Calculated properties

With PBE0, we obtain for Nb on Zr's site next to interstitial O in monoclinic ZrO2 (P21/c) a (-2/-1) charge transition level above the VBM of 4.59 eV.
Calculations on the tungsten vacancy (V_W) in hexagonal ordered W0.75Mo0.25Se2 (No. 187) (site 1a at 0 0 0) with HSE06 yield an acceptor ionization energy (-1/0) of 0.59 eV, a (-1/0) charge transition level below the CBM of 0.84 eV, a (-2/-1) charge transition level above the VBM of 1.05 eV and a (-2/-1) charge transition level below the CBM of 0.38 eV.
Calculations on Rb vacancy in RbSb2Po4 (P-1) with r2SCAN+rVV10 with HSE06 band edges yield an acceptor ionization energy (-1/0) of 0.00 eV and a (-1/0) charge transition level below the CBM of 0.51 eV.
With r2SCAN, we obtain for the barium-hydrogen pair (Ba_Hf–H_i) in m-hafnia a (-3/-1) charge transition level above the VBM of 3.51 eV.